* rhombohedral CsAuF6 [R-3m], +0.5% equibiaxial strain in (0001): PBEsol+D3(BJ) atomic volume 17.9 Å³/atom
* monoclinic Rb2PbCd2Te4 [C2/m]: HISS (remark: without LO-TO splitting) highest Γ-point phonon frequency 166 cm-1
* tetragonal RhIrCu4 [P4/mmm]: PBEsol+DMFT largest local d moment surviving at long times in the paramagnet 0.193 Bohr magnetons, highest instantaneous on-site magnetic moment of the d electrons 1.197 Bohr magnetons, quasiparticle mass enhancement factor m*/m_b 1.106
* tetragonal CdZn2Ga [P4/mmm]: r²SCAN (remark: doubtful) average v_F 13.63 10⁵ m/s
* POFCl2 [P21/c], at 8 GPa: r2SCAN+D3(BJ) longest P bond length in the first coordination shell 1.526 angstrom, relative volume variation -25.74 %
* TaW2Ti [C2/m]: PBEsol (remark: without LO-TO splitting) highest Γ-point phonon frequency 257 cm-1
* monoclinic Sr2Cd4AlInSi2 [C2], at p = 1.5 GPa: PBEsol density of electronic states g(E) within roughly 0.2 eV on either side of the Fermi level 0.224 states/eV per atom
* AgHg2InS4 [Cm]: PET-OMat-S (machine-learned potential) bulk elastic modulus 48 GPa
* trigonal MgCdSTe [P3m1], under uniaxial strain of +0.5% in the [0001] direction: HSEsol atomic volume 28.3 Å³/atom
* rhombohedral La2CaSnO6 [R-3], in the La2PbSnO6 lattice: r²SCAN computed bandgap 4.12 eV
* SrCu2Ga3 [P6/mmm], on the lattice of SrPd2Ga3: HSEsol computed bandgap 0.00 eV
* rhombohedral Ba2IrCu [R3m], at p = 2 GPa: PET-OMAD-S (machine-learned potential) softest optical mode frequency at q = 0 (negative if unstable) 67.19 cm-1
* L12 TiCo3 [Pm-3m], +2.4% equibiaxial strain in (110): MS-B86bl (remark: doubtful) net magnetic moment μ 0.71 μ_B/atom
* WAlSe4 [C2/m]: PET-MAD-S 1.6 (machine-learned potential) bulk elastic modulus 60 GPa
* orthorhombic CeIrGa3 [Fmm2]: HSE06 computed bandgap 0.00 eV
* orthorhombic TiMoPtAl3 [Amm2]: PBEsol density of electronic states g(E) within roughly 0.2 eV on either side of the Fermi level 0.310 states/eV per atom, shear modulus (VRH average) 82.27 GPa, Young's modulus (Voigt–Reuss–Hill average) 211.9 GPa, Poisson's ratio from the Hill-averaged bulk and shear moduli 0.288, longitudinal sound velocity v_l (polycrystalline) 5.944 km s⁻¹, polycrystalline shear wave velocity 3.245 km s⁻¹
* hexagonal WAl [P6_3/mmc], in the TaAl lattice: r²SCAN average nearest-neighbor distance ⟨d_NN⟩ 2.856 angstrom, mean bond length between the W site and its 12 nearest neighbours 2.889 angstrom
* Nb5Ni [Cmmm], at 15 GPa: LDA density of electronic states g(E) within roughly 0.2 eV on either side of the Fermi level 0.926 states/eV per atom
* Ba3La [Pmm2]: HSE06 (remark: doubtful) average v_F 2.219 10⁵ m/s
* orthorhombic WTaNbMo3 [Cmm2]: r2SCAN+rVV10 heat of formation -0.07 eV/atom
* Ag2HgPbSe2Te2 [Fmm2]: LDA heat of formation -0.07 eV/atom
* orthorhombic Hf2Sn [Cmmm], +2% biaxial strain in (100), no Poisson relaxation: PET-OMat-S (machine-learned potential) softest optical mode frequency at q = 0 (negative if unstable) 77.68 cm-1
* tetragonal WO3 [P4/ncc], under uniaxial strain of -3% in the [110] direction: AM05 total energy per atom referenced to zero strain 9.518 meV atom⁻¹, stress along the uniaxial loading direction (positive for tension) -8.293 GPa
* tetragonal TaPd2Ni [P4/mmm], -3.6% equibiaxial strain in (001): PBEsol+DMFT largest local d moment surviving at long times in the paramagnet 0.114 Bohr magnetons, highest instantaneous on-site magnetic moment of the d electrons 1.032 Bohr magnetons, quasiparticle mass enhancement factor m*/m_b 1.088